Calculated properties

- a-In₂O₃, O atom (bonded to 3 In; 2.21 Å from the defect) at an O vacancy holding two H (charge +2; as one H on metal and a hydroxyl; the missing O was bonded to 3 In; nearest metals In at 2.2 Å, In at 2.3 Å, In at 2.4 Å, In at 3.2 Å and In at 3.2 Å): r2SCAN meta-GGA (remark: such values missed their lab check; a learned potential made the glass) C_Q (e²qQ/h) of ¹⁷O 5.18 MHz, electric field gradient asymmetry parameter 0.70
- a-In–Ga–Zn–O with cation ratio In:Ga:Zn = 3:1:2, 11 non-hydroxyl O atoms (those within 4 Å of the defect) at interstitial H (charge -1; as a hydroxyl; nearest metals Ga at 2.3 Å, Zn at 2.5 Å, In at 2.6 Å, In at 2.8 Å and Zn at 2.8 Å): r2SCAN meta-GGA (remark: not checked against measurements; a learned potential made the glass; it may ionize in a larger cell; metals trap two of the electrons, and in HSE06 such forms are almost never as stable as charge +1; without the cell's charged background, about 0.2 eV higher per unit of positive charge) mean initial-state ΔEB(O 1s) relative to the same atoms with no defect 0.04 eV
- beta-gallium oxide, magnesium-sulfur pair (Mg(Ga)–S(O)), charge 0, spin 1/2, on the O site with 3 Ga at a mean 1.91 Å and the Ga site with 6 O at a mean 2.00 Å, about C1 symmetry, nucleus: O with 3 Ga at 1.88 to 2.04 Å, 2.49 Å from the atom with the most spin: PBEsol on HSE06 geometries (remark: this charge is never the stable one) Fermi contact hyperfine coupling a_iso of ¹⁷O -69.0 MHz, axial component of the ¹⁷O hyperfine tensor, (A∥ − A_iso)/2 -41.2 MHz, e²qQ/h for ¹⁷O 3.46 MHz, Voronoi spin population of the atom 0.263 electrons
- bare Ru(0001), band of the antisymmetric Ru-C stretch of CH2 bonded to three Ru (mixed with the twist of CH2 bonded to three Ru; the higher in wavenumber of 2 such; one mode per cell) at the reacting site after the step Me* → CH2* + H* (earlier: Me is adsorbed alone), 1.0 nm² cell: DFT (PBEsol) (remark: such values missed their lab check in r2SCAN+rVV10; the product may have lower forms) harmonic wavenumber 379 cm⁻¹